[DFT (r2SCAN)] potassium scandium diphosphate [R3m]: hydrostatic bulk modulus = 112 GPa, maximum zone-center phonon frequency without the nonanalytic correction = 1129 cm^-1
[r²SCAN+rVV10, under hydrostatic pressure] Li₂SnGeS₄ [Cm]: hydrostatic bulk modulus = 29 GPa